First-principles data

Compound & Space group & Case & Theory & Remark & ΔE$_{sub}$ [eV] \\
\hline
niobium tetratelluride (NbTe$_4$) & C2/c, no. 15 & Cu$_{Nb}$ center, 1 in every 6 substituted & HSE06 hybrid DFT & doubtful: it includes the strain energy of another functional's geometry & 2.7 \\